{"formula": "Mn3Te4", "sg": "C2/m, monoclinic", "xc": "r2SCAN", "K0 [GPa]": 46}
{"formula": "CaGe3Se4", "sg": "Pm", "xc": "r²SCAN+rVV10", "K0 [GPa]": 40}
{"formula": "NaNb3Cl8", "sg": "R-3m", "xc": "r2SCAN", "K0 [GPa]": 26}
{"formula": "LuNi4B", "sg": "P6/mmm, hexagonal", "xc": "r2SCAN", "K0 [GPa]": 183}
{"formula": "Sr2IrC", "sg": "I-42d, tetragonal", "xc": "r2SCAN", "K0 [GPa]": 51}
{"formula": "MnV2Te4", "sg": "C2/m", "xc": "r2SCAN", "K0 [GPa]": 53}
{"formula": "Ba2HfO2S2", "sg": "I4/mmm, tetragonal", "xc": "r2SCAN", "K0 [GPa]": 80}
{"formula": "Zr2Pd2InBi", "sg": "I-42d, tetragonal", "xc": "r2SCAN", "K0 [GPa]": 118}
{"formula": "Ca2Pt2In", "sg": "Immm, orthorhombic", "xc": "r2SCAN", "K0 [GPa]": 83}
{"formula": "Ti4Co5Zn", "sg": "P4/mmm, tetragonal", "xc": "r2SCAN", "K0 [GPa]": 157}
{"formula": "Sr2AgIn8", "sg": "P4/mmm, tetragonal", "xc": "r2SCAN", "K0 [GPa]": 41}
{"formula": "Co3RhAs4", "sg": "Pm, monoclinic", "xc": "r2SCAN", "K0 [GPa]": 161}
{"formula": "Ca2ZnPN", "sg": "P21/m", "xc": "r2SCAN", "K0 [GPa]": 70}
{"formula": "BaSrAgGe3", "sg": "Fmmm, orthorhombic", "xc": "r2SCAN", "K0 [GPa]": 52}
{"formula": "Ba5PdAg2", "sg": "C2/c, monoclinic", "xc": "r2SCAN", "K0 [GPa]": 16}
{"formula": "Al(C4O4)(OH)·3H2O", "sg": "P-1, triclinic", "xc": "r²SCAN+rVV10", "K0 [GPa]": 32}
{"formula": "Sr2MgAu4Al3", "sg": "P-4m2, tetragonal", "xc": "r2SCAN", "K0 [GPa]": 75}
{"formula": "ZrFePt6", "sg": "P4/mmm, tetragonal", "xc": "r2SCAN", "K0 [GPa]": 244}
{"formula": "TaIr2Zn", "sg": "I4/mmm, tetragonal", "xc": "r2SCAN", "K0 [GPa]": 274}
{"formula": "Ba3Sc2NbO9", "sg": "P-3m1, trigonal", "xc": "r2SCAN", "K0 [GPa]": 147}
{"formula": "Cr3SnN", "sg": "P-4m2, tetragonal", "xc": "r2SCAN", "K0 [GPa]": 116}
{"formula": "G-phase Mn6Ni16Si7", "xc": "r2SCAN", "K0 [GPa]": 180}
{"formula": "Ti2TaRh", "sg": "P4/mmm", "xc": "r2SCAN", "K0 [GPa]": 179}
{"formula": "Y12Rh6Sn", "sg": "Im-3, cubic", "xc": "r2SCAN", "K0 [GPa]": 66}
{"formula": "Y2Ni3RuGa4", "sg": "P-4m2, tetragonal", "xc": "r2SCAN", "K0 [GPa]": 126}
{"formula": "Hf5Co4Rh", "sg": "P4/mmm, tetragonal", "xc": "r2SCAN", "K0 [GPa]": 159}
{"formula": "K3MnO3Se", "sg": "R3c, rhombohedral", "xc": "r2SCAN", "K0 [GPa]": 28}
{"formula": "CdI2-type ZrTe2", "xc": "r²SCAN+rVV10", "K0 [GPa]": 27}
{"formula": "Zn2SiO4 phase III", "xc": "r2SCAN", "K0 [GPa]": 87}
{"formula": "VF5", "sg": "P212121, orthorhombic", "xc": "r²SCAN+rVV10", "K0 [GPa]": 15}
{"formula": "CuTaF6", "sg": "R-3", "xc": "r2SCAN", "K0 [GPa]": 16}
{"formula": "Ti2VGa", "sg": "Ama2, orthorhombic", "xc": "r2SCAN", "K0 [GPa]": 122}